PBEsol+DMFT gives Fe5Ir (P4/mmm) a largest lasting moment of a d shell in the paramagnet of 2.278 μB and a largest instantaneous moment of a d shell of 2.611 μB.
PBEsol+DMFT gives Co2TlSe2 (101) (I4/mmm, tetragonal) (10.9 Å thick film) a largest lasting moment of a d shell in the paramagnet of 0.512 μB, a largest instantaneous moment of a d shell of 1.527 μB and a mass enhancement of the quasiparticles of 1.605.
PBEsol+DMFT predicts that Mn2Pd4SnSb (R-3m, rhombohedral) has a largest lasting moment of a d shell in the paramagnet of 3.964 μB and a largest instantaneous moment of a d shell of 4.040 μB.
PBEsol+DMFT gives substitutional Ge on the Fe site in FeCo2Ga (Fm-3m, cubic) (1 of 8 replaced) a largest lasting moment of a d shell in the paramagnet of 2.607 μB and a largest instantaneous moment of a d shell of 2.804 μB.
PBEsol+DMFT gives a neutral Ni vacancy in Pt4NiAu (P4/mmm) (24-atom cell) a largest lasting moment of a d shell in the paramagnet of 0.316 μB and a largest instantaneous moment of a d shell of 1.049 μB.
PBEsol+DMFT predicts that BaV3O8 (P21/m, monoclinic) has a largest lasting moment of a d shell in the paramagnet of 0.934 μB and a largest instantaneous moment of a d shell of 1.596 μB.
PBEsol+DMFT gives Li4NbFe3O12 (P2, monoclinic) (remark: not the ground state) a largest lasting moment of a d shell in the paramagnet of 2.852 μB and a largest instantaneous moment of a d shell of 3.112 μB.
PBEsol+DMFT gives TiZnGa (P-6m2, hexagonal) a largest lasting moment of a d shell in the paramagnet of 0.171 μB, a largest instantaneous moment of a d shell of 1.706 μB and a mass enhancement of the quasiparticles of 1.205.
PBEsol+DMFT predicts that La2Cu9Mn3P7 (P-6, hexagonal) (remark: not the ground state) has a largest lasting moment of a d shell in the paramagnet of 3.703 μB and a largest instantaneous moment of a d shell of 3.818 μB.
PBEsol+DMFT gives the neutral Ru vacancy in HfCrRuAl (F-43m, cubic) (32-atom supercell) a largest lasting moment of a d shell in the paramagnet of 3.383 μB and a largest instantaneous moment of a d shell of 3.630 μB.
PBEsol+DMFT gives neutral S on the Se site (site 3 of 3) in W3VS5Se3 (P3m1, trigonal) (36-atom supercell) a largest lasting moment of a d shell in the paramagnet of 0.508 μB and a largest instantaneous moment of a d shell of 1.840 μB.
PBEsol+DMFT predicts that substitutional In on the Ti site in AgMnTiS4 (Imma, orthorhombic) (1 of 4 replaced) has a largest lasting moment of a d shell in the paramagnet of 3.190 μB and a largest instantaneous moment of a d shell of 3.427 μB.